First-principles data

With transition-state theory on r²SCAN+rVV10, we obtain for the reaction Mo(cht)(CO)3 → Mo(cht)(CO)2* + CO (Mo(cht)(CO)3 = tricarbonyl(cycloheptatriene)molybdenum) at a full inhibitor layer of trimethoxy(propyl)silane (bound by Si(nPr)(OMe)3 + H* → SiC5H13O2* + CH4O; 2.8 per nm²), less one molecule per cell, on non-crystalline SiO2 with 4.1 surface OH groups per square nanometer (in-plane cell area 1.45 nm², pressure of the gas 10 Pa) (remark: not checked against measurements; one patch of a glass that a learned potential made; the slab has a lower form; with estimated vibrations) an E_a,des of the gaseous product at 250 °C (Arrhenius) of 0.20 eV, a log10 of the frequency factor for desorption of the gaseous product in s⁻¹ at 250 °C of 13.6 and a decadic logarithm of the rate constant for release of the gaseous product from the surface in s⁻¹ at 250 °C of 11.6.
With transition-state theory on rev-vdW-DF2//r²SCAN+rVV10, we obtain for the reaction C5H9O2* + H2 → tBuCOOH + H* at a full inhibitor layer of pivalic acid (bound by tBuCOOH + NH2* → C5H9O2* + NH3; 3.4 per nm²) on amorphous Si3N4 with 4.3 NH2 and 4.3 NH per 100 Å² of surface (in-plane cell area 1.16 nm², pressure of the gas 10 Pa) (remark: r2SCAN+rVV10 missed its lab check on layers' densities and losses; its edge-sharing tetrahedra may be unusually reactive; one patch of a glass that a learned potential made; the slab has a lower form) an E_a,des of the gaseous product at 250 °C (Arrhenius) of 0.83 eV and a decadic logarithm of the rate constant for release of the gaseous product from the surface in s⁻¹ at 250 °C of 9.2.
Calculations on the reaction O-H* + HfCp2Cl2 → O-Hf(C5H5)2Cl* + HCl (HfCp2Cl2 = dichlorobis(cyclopentadienyl)hafnium) on non-crystalline Al2O3 with 7.2 surface OH groups per square nanometer (in-plane cell area 1.11 nm², pressure of the gas 10 Pa) with transition-state theory on r²SCAN+rVV10 (remark: not checked against measurements; one patch of a glass that a learned potential made; the slab has a lower form; with estimated vibrations) yield an E_a,des of the gaseous product at 250 °C (Arrhenius) of 0.23 eV, a log10 of the frequency factor for desorption of the gaseous product in s⁻¹ at 250 °C of 14.7 and a decadic logarithm of the rate constant for release of the gaseous product from the surface in s⁻¹ at 250 °C of 12.5.
With transition-state theory on rev-vdW-DF2//r²SCAN+rVV10, we obtain for the reaction O-H* + HfCl4 → O-HfCl3* + HCl at a full inhibitor layer of butanethiol (bound by BuSH + OH* → C4H9S* + H2O; 3.3 per nm²), less one molecule per cell, on non-crystalline HfO2 with 6.7 surface OH groups per square nanometer (in-plane cell area 1.19 nm², pressure of the gas 10 Pa) (remark: not checked against measurements; one patch of a glass that a learned potential made; the separated products may be too high; with estimated vibrations) an E_a,des of the gaseous product at 250 °C (Arrhenius) of 0.34 eV and a decadic logarithm of the rate constant for release of the gaseous product from the surface in s⁻¹ at 250 °C of 11.0.